formula	space group	functional	result
C12H12N2O5	P-1, No. 2	r²SCAN+rVV10	electrons per atom (filled shells, N 2p) 2.7; band centre from the valence band top (filled shells, N 2p) -6.17 eV
AlIn2F9	P321, No. 150	r2SCAN meta-GGA	electrons per atom (filled shells, In 5s) 0.4; band centre from the valence band top (filled shells, In 5s) -4.56 eV; electrons per atom (filled shells, In 5p) 0.5; band centre from the valence band top (filled shells, In 5p) -2.53 eV; electrons per atom (filled shells, Al 3p) 0.5; band centre from the valence band top (filled shells, Al 3p) -2.86 eV
TiNbZn	P4/nmm	r2SCAN meta-GGA	electrons per atom (filled shells, Ti 3d) 3.0; band centre from the Fermi level (filled shells, Ti 3d) -1.47 eV; electrons per atom (filled shells, Nb 4d) 4.4; band centre from the Fermi level (filled shells, Nb 4d) -1.69 eV; electrons per atom (filled shells, Zn 3d) 9.9; band centre from the Fermi level (filled shells, Zn 3d) -7.74 eV
Ag3SAt	P21, No. 4	r²SCAN+rVV10	electrons per atom (filled shells, Ag 4d) 9.8; band centre from the valence band top (filled shells, Ag 4d) -3.92 eV; electrons per atom (filled shells, S 3p) 4.9; band centre from the valence band top (filled shells, S 3p) -3.55 eV; electrons per atom (filled shells, At 6p) 5.4; band centre from the valence band top (filled shells, At 6p) -2.52 eV
Zn3Ag5	P4/mmm, No. 123	r2SCAN meta-GGA	electrons per atom (filled shells, Ag 4d) 9.9; band centre from the Fermi level (filled shells, Ag 4d) -5.15 eV; electrons per atom (filled shells, Zn 3d) 10; band centre from the Fermi level (filled shells, Zn 3d) -7.81 eV
C4H20FO4P	I41/a, No. 88	r²SCAN+rVV10	electrons per atom (filled shells, O 2p) 5.1; band centre from the valence band top (filled shells, O 2p) -2.20 eV; electrons per atom (filled shells, F 2p) 5.7; band centre from the valence band top (filled shells, F 2p) -1.01 eV
MnCs3Br7	P4/mbm, No. 127	r²SCAN+U+rVV10	electrons per atom (filled shells, Cs 5p) 6.0; band centre from the valence band top (filled shells, Cs 5p) -6.70 eV; electrons per atom (filled shells, Mn 3d) 5.2; band centre from the valence band top (filled shells, Mn 3d) -4.11 eV; electrons per atom (filled shells, Br 4p) 5.5; band centre from the valence band top (filled shells, Br 4p) -1.41 eV
SnH3SBr3	Pmc21, No. 26	r²SCAN+rVV10	electrons per atom (filled shells, Br 4p) 5.4; band centre from the valence band top (filled shells, Br 4p) -3.36 eV
CrHP2O7·7H2O	P-1, No. 2	r²SCAN+U+rVV10	electrons per atom (filled shells, O 2p) 5.0; band centre from the valence band top (filled shells, O 2p) -3.86 eV
Y5SiTe5	C2/m, No. 12	r²SCAN+rVV10	electrons per atom (filled shells, Y 4d) 2.0; electrons per atom (filled shells, Si 3p) 3.3; band centre from the Fermi level (filled shells, Si 3p) -1.90 eV; electrons per atom (filled shells, Te 5s) 1.7; band centre from the Fermi level (filled shells, Te 5s) -11.91 eV; electrons per atom (filled shells, Te 5p) 4.6
MnMgLa2Se5	Cmc21, No. 36	r2SCAN meta-GGA	electrons per atom (filled shells, La 5d) 1.7; electrons per atom (filled shells, La 4f) 0.2; band centre from the valence band top (filled shells, La 4f) -1.61 eV; electrons per atom (filled shells, Mn 3d) 5.3; band centre from the valence band top (filled shells, Mn 3d) -2.49 eV; electrons per atom (filled shells, Se 4p) 4.9
Pt2YbSi	Pnma, No. 62	r2SCAN meta-GGA	electrons per atom (filled shells, Yb 5d) 2.1; band centre from the Fermi level (filled shells, Yb 5d) -3.91 eV; electrons per atom (filled shells, Yb 4f) 13.5; band centre from the Fermi level (filled shells, Yb 4f) -0.83 eV; electrons per atom (filled shells, Pt 5d) 9.0; band centre from the Fermi level (filled shells, Pt 5d) -3.72 eV
MnSrRb2Br6	Fm-3m, No. 225	r²SCAN+U+rVV10	electrons per atom (filled shells, Rb 4p) 6.0; band centre from the valence band top (filled shells, Rb 4p) -9.81 eV; electrons per atom (filled shells, Mn 3d) 5.2; band centre from the valence band top (filled shells, Mn 3d) -2.85 eV; electrons per atom (filled shells, Br 4p) 5.7; band centre from the valence band top (filled shells, Br 4p) -1.41 eV
ZnAu5Mg	P4/mmm, No. 123	r2SCAN meta-GGA	electrons per atom (filled shells, Au 5d) 9.8; band centre from the Fermi level (filled shells, Au 5d) -4.76 eV; electrons per atom (filled shells, Zn 3d) 10; band centre from the Fermi level (filled shells, Zn 3d) -7.76 eV
LaAu12Al6	R-3m	r2SCAN meta-GGA	electrons per atom (filled shells, La 5d) 2.2; band centre from the Fermi level (filled shells, La 5d) -2.72 eV; electrons per atom (filled shells, La 4f) 0.2; band centre from the Fermi level (filled shells, La 4f) -2.65 eV; electrons per atom (filled shells, Au 5d) 9.6; band centre from the Fermi level (filled shells, Au 5d) -5.26 eV
AlGa2La8	Immm, No. 71	r2SCAN meta-GGA	electrons per atom (filled shells, Ga 4p) 2.1; band centre from the Fermi level (filled shells, Ga 4p) -1.46 eV; electrons per atom (filled shells, Al 3p) 2.0; band centre from the Fermi level (filled shells, Al 3p) -1.42 eV
ZrZnSb2	P4/mmm	r2SCAN meta-GGA	electrons per atom (filled shells, Zr 4d) 3.4; band centre from the Fermi level (filled shells, Zr 4d) -2.15 eV; electrons per atom (filled shells, Zn 3d) 10; band centre from the Fermi level (filled shells, Zn 3d) -7.52 eV; electrons per atom (filled shells, Sb 5s) 1.7; band centre from the Fermi level (filled shells, Sb 5s) -9.65 eV
CaLi2At4	C2/m, No. 12	r²SCAN+rVV10	electrons per atom (filled shells, At 6p) 5.7; band centre from the valence band top (filled shells, At 6p) -1.43 eV
Ga2Au5YCa	P4/mmm, No. 123	r2SCAN meta-GGA	electrons per atom (filled shells, Ga 4p) 2.7; band centre from the Fermi level (filled shells, Ga 4p) -3.70 eV
rock-salt MnTe	Fm-3m	r²SCAN+rVV10	electrons per atom (filled shells, Mn 3d) 5.4; band centre from the valence band top (filled shells, Mn 3d) -3.62 eV; electrons per atom (filled shells, Te 5s) 1.9; band centre from the valence band top (filled shells, Te 5s) -11.57 eV; electrons per atom (filled shells, Te 5p) 5.0; band centre from the valence band top (filled shells, Te 5p) -3.17 eV
Ce5Fe2B6	R-3m	r2SCAN meta-GGA	electrons per atom (filled shells, Ce 5d) 2.4; band centre from the Fermi level (filled shells, Ce 5d) -1.92 eV; electrons per atom (filled shells, Ce 4f) 1.1; band centre from the Fermi level (filled shells, Ce 4f) -0.57 eV; electrons per atom (filled shells, Fe 3d) 6.7; band centre from the Fermi level (filled shells, Fe 3d) -2.23 eV
SnPd3Ca2Ge4	P-4m2, No. 115	r2SCAN meta-GGA	electrons per atom (filled shells, Ge 4s) 1.5; band centre from the Fermi level (filled shells, Ge 4s) -8.63 eV; electrons per atom (filled shells, Ge 4p) 3.0; band centre from the Fermi level (filled shells, Ge 4p) -3.21 eV
Ga3Zn6Ag2	P-1, No. 2	r2SCAN meta-GGA	electrons per atom (filled shells, Ga 4p) 2.9; band centre from the Fermi level (filled shells, Ga 4p) -3.91 eV
Ni7InAs2	I4/mmm	r2SCAN meta-GGA	electrons per atom (filled shells, As 4s) 1.6; band centre from the Fermi level (filled shells, As 4s) -12.86 eV; electrons per atom (filled shells, As 4p) 3.9; band centre from the Fermi level (filled shells, As 4p) -5.32 eV